Calculated properties

Task: estimate the r2SCAN+rVV10 result for polar orthorhombic (Pca21) ZrO2 with Mg on 6.25% of the cation sites and compensating vacancies on 3.12% of the O sites ((001) film at 0% biaxial strain, one quasi-random Zr30Mg2O62 cell) (remark: not checked against measurements; the polar phase is strongly distorted; linear only in small fields).
Answer: mean static dielectric constant at fixed strain 34.1, clamped out-of-plane dielectric constant of the film (static) 51.5, low-frequency dielectric constant along [100], the long axis, at constant strain 22.2, κ along b (static, fixed strain) 28.6 and static dielectric constant parallel to the polarization axis c at constant strain 51.5

Task: estimate the transition-state theory on r2SCAN+rVV10 result for the etch step (*O)3SiF + CHF3(g) → (*O)2SiF2 + *OCHF2 (CHF3 breaking the Si-O back bond) on α-cristobalite SiO₂ cut along the (101) plane and hydroxylated to 4.9 Q³ Si–OH groups per nm² (supercell cross-section 1.63 nm²) (remark: this method missed its lab check on barriers).
Answer: decadic logarithm of the barrier-crossing frequency per vacant site in s⁻¹ from the gas at 1 Torr and 25 °C -39.6, decadic logarithm of the barrier-crossing frequency per vacant site in s⁻¹ from the gas at 1 Torr and 250 °C -21.9, decadic logarithm of the barrier-crossing frequency per vacant site in s⁻¹ from the gas at 1 Torr and 600 °C -12.2, base-10 logarithm of the first-order rate constant in s⁻¹ for reaction of the adsorbed reactant at 25 °C -34.7, base-10 logarithm of the first-order rate constant in s⁻¹ for reaction of the adsorbed reactant at 250 °C -14.7 and base-10 logarithm of the first-order rate constant in s⁻¹ for reaction of the adsorbed reactant at 600 °C -4.0

Q: What does PBEsol ΔSCF on r2SCAN+rVV10 geometries give for a C atom (in C2H6Al; bonded to 3 H and Al; one of 2 alike) of reacted AlMe3 (split into C2H6Al (on O) and CH3 (on Ga)) on amorphous InGaZnO4 with 6.9 OH per nm² (coverage 0.86 per nm²) (remark: its lab check passed, but had no case like this; one small patch, and a learned potential made the glass; the surface is metastable, as it has a lower form; other products may be lower)?
A: The EB(C 1s) (adsorbate-free surface E_vac = 0, calibrated to one experimental line) is 288.24 eV.

Q: What does harmonic transition-state theory on r2SCAN+rVV10//rev-vdW-DF2 give for the reaction Mo(NH3)(Cp)* → Mo(NH3)* + (Cp)* on Mo/N-terminated β-Mo2N(001) (remark: the same calculation in rev-vdW-DF2 missed its lab check on barriers; DFT didn't follow the whole path)?
A: The log10(k1/s⁻¹), forward step, T = 200 °C is 3.2, the log10(k1/s⁻¹), forward step, T = 300 °C is 4.9, the log10(k1/s⁻¹), forward step, T = 400 °C is 6.0 and the log10 of the backward rate constant in site⁻¹ s⁻¹ at 300 °C and unit coverages is 4.1.

Task: estimate the r2SCAN+rVV10//rev-vdW-DF2 result for Ir₂Si (space group Pnma, #62) (remark: not checked against measurements).
Answer: Gibbs formation energy at 200 °C, harmonic phonons -0.496 eV atom⁻¹, Gibbs formation energy at 300 °C, harmonic phonons -0.497 eV atom⁻¹ and Gibbs formation energy at 400 °C, harmonic phonons -0.498 eV atom⁻¹

Q: What does DFT (LDA) give for the P21/c monoclinic phase of ZrO₂ with La dopants on 6.25% of cation sites and W co-dopants on 3.12% (stress-free, Zr₂₉La₂WO₆₄ SQS supercell, one configuration) (remark: not checked against measurements)?
A: The ⟨ε∞⟩ is 5.37.

Task: estimate the DFT-r2SCAN result for a free-standing 1.04 nm thick (100) film of RuAl (space group Pm-3m) (7 atomic layers, both faces Al-terminated, with 5.6 N atoms/nm² adsorbed in an ordered layer on the top face, 300 K, current along [010], by projection on atomic spheres).
Answer: fraction of the ballistic conductance carried by the adsorbed N atoms 1.9 %, relative contribution of atomic layer 1 from the top (aluminum) to the ballistic conductance 0.7 %, relative contribution of atomic layer 2 from the top (ruthenium) to the ballistic conductance 22.7 %, relative contribution of atomic layer 3 from the top (aluminum) to the ballistic conductance 1.4 %, relative contribution of atomic layer 4 from the top (ruthenium) to the ballistic conductance 44.8 % and relative contribution of atomic layer 5 from the top (aluminum) to the ballistic conductance 1.4 %

Task: estimate the HISS result for a stack of Al2O3 on Al0.25Ga0.75N(0001) (Al₀.₂₅Ga₀.₇₅N–Al₂O₃ interface 1, at the gallium face (0001) of Al₀.₂₅Ga₀.₇₅N) (remark: one small model of the interface; the same calculation in HSE06 missed its lab check).
Answer: ΔEV = EV(Al₀.₂₅Ga₀.₇₅N) − EV(a-Al₂O₃) 0.44 eV and E_CBM(a-Al₂O₃) − E_CBM(Al₀.₂₅Ga₀.₇₅N) 1.47 eV

Task: estimate the B3LYP-D4/C-PCM result for the third transition state in the aqueous cleavage of the Ga-O bond of Ga(OH)2(H2O)-OZn(OH)(H2O)2 (a cluster model of an oxide of In, Ga, Zn or Sn, such as IGZO or ITO) by oxalic acid (3 further explicit waters, etchant at 1 mol/L, a path on which the metal first binds the new group; at this point: H transfer).
Answer: Ga(central)–O(leaving) bond length 2.087 angstrom and magnitude of the imaginary vibrational frequency 286 cm-1

Task: estimate the LAK + defect scattering theory result for a Si monovacancy in niobium disilicide (space group P6₂22, #180) (remark: not checked against measurements).
Answer: orientationally averaged specific residual resistivity (dilute limit) 54.7 μΩ cm per at.%

Q: What does HSE06 on r2SCAN+rVV10 geometries give for Hf₀.₅Zr₀.₅O₂ in the tetragonal P42/nmc structure with Gd replacing 3.12% of the cations and F replacing 1.56% of the anions (stress-free, Zr₁₆Hf₁₅GdO₆₃F SQS supercell, one configuration) (remark: the same calculation in r2SCAN+rVV10 missed its lab check)?
A: The relative energy with respect to the ferroelectric Pca2_1 phase is 52.7 meV per formula unit.

Task: estimate the DFT-r2SCAN result for a defect pair of H at an interstitial site and Al replacing Si in 4H-silicon carbide (4H polytype, charge 0, Cs symmetry, local vibrational mode: the 4th highest of 4, a bend or wag of H across its bond to C, in a phonon gap).
Answer: mode kinetic energy fraction on the defect H 0.52 and angle between the c axis and the displacement of the defect H atom 90 degrees

Task: estimate the RPBE//rev-vdW-DF2 result for the reaction cyclo[CH(SiCl)CHCHCHCH]* → (Cp)* + SiCl* on Co/Si-terminated CoSi2(110).
Answer: activation barrier relative to the adsorbed reactant 0.66 eV

Q: What does r2SCAN+rVV10 give for a free-standing (11-20) film of 6 cation layers cut from α (corundum, R-3c) Ga2O3 (indexed on a 5.0 × 5.0 × 13.4 Å cell, with 2 HF taken up on each face per 39 Å² cell) (remark: not checked against measurements)?
A: The ECN of cation layer 1 from each surface, averaged over the two sides is 5.2, the ECN of cation layer 2 from each surface, averaged over the two sides is 5.6 and the ECN of cation layer 3 from each surface, averaged over the two sides is 5.7.

Q: What does r2SCAN on r2SCAN+rVV10 geometries give for a freestanding (101)-oriented tetragonal HfO₂ (P42/nmc) thin film with a thickness of 6 cation layers (indexed on a 3.6 × 3.6 × 5.2 Å cell, bare, doped with 1 Al for Hf and 1 interstitial H per 45 Å² cell, dopants in the middle layers) (remark: not checked against measurements; the doped film is only metastable)?
A: The reaction energy for Al doping that consumes corundum and H₂O and yields monoclinic HfO₂ is 1.074 eV per Al and the magnitude of the doping-induced change in the vacuum-level step is 0.03 eV.

Q: What does RPBE//rev-vdW-DF2 give for the decomposition of adsorbed BOC(CF₃)(CHC(CF₃)(O)) to adsorbed hexafluoroacetylacetonate and an adsorbed boron atom on Ir(111) (hfac: hexafluoroacetylacetonate) (remark: the barrier may be too low, as DFT didn't follow the whole path; a much lower path may exist)?
A: The activation barrier relative to the adsorbed reactant is 1.50 eV.

Q: What does DFT-PBEsol give for a 2-atom Mo cluster on TiN(111), with a full layer of O in the places of the next N, and H on one O in three (lowest form found, unreacted with the surface) (remark: the same calculation in r2SCAN+rVV10 missed its lab check; rests on an intact structure that is metastable against reacting with the surface; an idealized termination)?
A: The average adatom–adatom binding energy per atom of the cluster, isolated-adatom reference (positive = attractive) is 0.68 eV and the dissociation energy for loss of one atom as an isolated adatom is 1.35 eV.

Task: estimate the r2SCAN on HSE06 geometries result for a defect pair of an O monovacancy and Mg replacing In in c-indium oxide (S = 1/2 center of charge +2 and roughly C1 symmetry, on the In site coordinated by 6 O at 2.19 Å on average).
Answer: net unpaired spin on all indium atoms combined -0.02 electrons, net unpaired spin on all magnesium atoms combined -0.01 electrons and net unpaired spin on all oxygen atoms combined 1.03 electrons

Q: What does DFT-r2SCAN give for Sc replacing Al in beta-nickel monoaluminide (remark: not checked against measurements)?
A: The Ω_rel is 7.4 Å^3, the formation energy sensitivity to equibiaxial tensile strain in the (001) plane, ∂E_form/∂ε is -59 meV/% and the formation energy change per unit tensile strain under [100] uniaxial stress is -18 meV/%.

Q: What does RPBE//rev-vdW-DF2 give for loss of one H atom from adsorbed (CH₃)₃CNH₂ to the surface, forming (CH₃)₃CNH* and H*, on Si-terminated WSi₂(112) in the tetragonal phase (remark: not checked against measurements)?
A: The reaction energy E_rxn, non-interacting separate adsorbates is -0.48 eV.

Q: What does r2SCAN on r2SCAN+rVV10 geometries give for a surface O atom (bonded to H and Zr, and to Hf of the adsorbate; 1.0 Å above the adsorbate-free surface's top heavy atom) beside reacted HfCp(NMe2)3 (turned into C11H24HfN3 (with H from the slab, on O)) on OH-terminated m-ZrO₂(1̄11) (4.5 bridging OH nm⁻²) (adsorbed at a surface density of 0.75 × 10¹⁴ per cm²) (remark: other products may be lower)?
A: The O Bader charge (ground state) is -1.34 e and the net Bader charge of the core-ionized oxygen atom, core-hole charge included is -0.88 e.

Q: What does DFT-r2SCAN give for Si₃Ge (P-4m2) doped with 7.5×10²⁰ cm⁻³ phosphorus (6.25% of the Ge sites) (ordered alloy phase, periodic dopants in the neutral charge state, undoped r2SCAN lattice vectors, spin-orbit effects omitted) (remark: not checked against measurements)?
A: The free electrons per dopant is 1.

Q: What does BEEF-vdW on rev-vdW-DF2 geometries give for an ordered monolayer of the phosphonic acid C8H19O3P (R-PO(OH)2 → RPO3H* + ½ H2, R = octyl) on adsorbate-free Ru(0001) surface (remark: not checked against measurements; a small difference, which magnifies errors)?
A: The ΔE_rxn per additional molecule for a coverage change from 3.17 to 3.97 nm⁻² (exothermic if negative) is -1.7 eV and the ΔE_rxn per additional molecule for a coverage change from 3.97 to 4.54 nm⁻² (exothermic if negative) is -1.4 eV.

Task: estimate the DFT-r2SCAN result for Ni substituting for Si at the 90° Shockley partial in silicon (space group Fd3̄m, #227) (Burgers vector 1/6⟨112⟩, line along ⟨110⟩, glide plane (111), core structure: glide set, with the double-period reconstruction, one defect per 15.4 Å of line) (remark: this method missed its lab check).
Answer: defect–dislocation binding energy at EF = EV + 0.07 eV, positive for attraction 1.09 eV and defect–dislocation binding energy at EF = EV + 0.59 eV, positive for attraction 1.07 eV

Task: estimate the HSE06 on r2SCAN+rVV10 geometries result for a freestanding (110)-oriented tetragonal HfO₂ (P42/nmc) thin film with a thickness of 5 cation layers (indexed with a = 3.6 Å, b = 3.6 Å, c = 5.2 Å, no adsorbates, symmetry imposed) (remark: this method missed its lab check; keeps its phase only while its symmetry is held; the k-mesh can miss a band edge).
Answer: ionization energy from the bulk VBM averaged over both surfaces 9.02 eV

Q: What does DFT-PBEsol give for Au migration by the interstitial mechanism in wurtzite GaN (space group P63mc) (path: the lowest for long-range travel within one plane, charge +1) (remark: not checked against measurements)?
A: The migration energy ΔEm is 0.94 eV, the migration volume (positive if pressure raises the barrier) is 1.1 Å^3, the rate of change of the diffusion barrier with equibiaxial tensile strain in the (001) plane is -142 meV/%, the lower limit over orientations of the slope of hopping barrier versus tensile strain, uniaxial loading along [100] is -93 meV/% and the upper limit over orientations of the slope of hopping barrier versus tensile strain, uniaxial loading along [100] is 39 meV/%.

Q: What does HSE06 (partly with r2SCAN force constants) + T-matrix and Boltzmann transport give for Ga replacing Si in zincblende Ge₀.₅Si₀.₅ (space group F4̄3m, #216) (ordered model, q = -1, without phonon-carrier scattering) (remark: the same calculation in r2SCAN missed its lab check on dopants that give free carriers; the real, disordered material conducts heat much less well)?
A: The κ_lat(300 K) at a defect concentration of 1×10¹⁷ cm⁻³ is 133 W/(m·K), the phonon heat conductivity for 1 × 10¹⁸ defects per cubic centimetre at 300 K is 131 W/(m·K), the lattice thermal conductivity at 300 K for a defect concentration of 1 × 10¹⁹ cm⁻³ is 117 W/(m·K), the kph (300 K, defect conc. 1e20 cm⁻³) is 74.7 W/(m·K) and the phonon thermal conductivity at 300 K and a defect density of 1 × 10²¹ cm⁻³ is 33.1 W/(m·K).

Task: estimate the HSE06 on r2SCAN geometries result for an In atom (bonded to 5 O; 2.59 Å from the defect) at interstitial H (charge -1; as a hydroxyl; nearest metals In at 2.6 Å, Zn at 2.7 Å, In at 2.7 Å, In at 2.7 Å and In at 2.8 Å) in amorphous In-Ga-Zn oxide (In:Ga:Zn = 2:1:2) (remark: such values missed their lab check, which had only other elements; a learned potential made the glass; it may ionize in a larger cell; metals trap two of the electrons, and in HSE06 such forms are almost never as stable as charge +1; includes a lasting rearrangement of the glass).
Answer: ¹¹⁵In NQCC (C_Q) -184 MHz

Task: estimate the HSE06 on r2SCAN geometries result for an O atom (bonded to 1 In and 4 Zn; to 4 Zn without the defect; 3.43 Å from the defect) at an O vacancy holding one H (charge -1; as H on metal; the missing O was bonded to 4 Zn; nearest metals Zn at 1.8 Å, Zn at 1.9 Å, Zn at 2.4 Å, Zn at 2.6 Å and Zn at 3.2 Å) in amorphous In-Zn oxide (In:Zn = 1:5) (remark: such values missed their lab check; a learned potential made the glass; it may ionize in a larger cell; metals trap two of the electrons, and in HSE06 such forms are almost never as stable as charge +1).
Answer: C_Q(¹⁷O) 1.24 MHz

Q: What does RPBE on r2SCAN+rVV10 geometries give for a shorted capacitor of polar (Pca21) Hf0.5Zr0.5O2 (001) between Mo(110) electrodes (8 cation planes thick, ordered alloy, bcc Mo strained to fit the film, abrupt single-domain model, polarization counted from cubic fluorite, with 1 O removed for each outermost cation at its top interface, at the bottom electrode) (remark: the same calculation in r2SCAN+rVV10 missed its lab check; includes any change in the interface's bonding)?
A: The switching-induced shift of the electron injection barrier (P away from minus toward the electrode) is -0.10 eV.

Task: estimate the RPBE on rescaled rev-vdW-DF2 geometries result for a single As dopant replacing a host atom 3.6 Å under the Cu(100) surface (remark: the same calculation in rev-vdW-DF2 missed its lab check on pure metals).
Answer: substitution energy E_sub with AsH₃ gas minus 3/2 H₂ as the As reservoir and solid Cu as the Cu reservoir -0.13 eV and energy of the impurity at this site relative to the same kind of site 5.4 Å deep (negative means more stable here) 0.04 eV

Task: estimate the LDA on r2SCAN geometries result for the IDB* configuration of the (101̄0) inversion domain boundary in beryllium oxide (space group P6₃mc, #186) (2% biaxial compressive strain in the plane) (remark: not checked against measurements).
Answer: fault energy per unit area 324 mJ/m²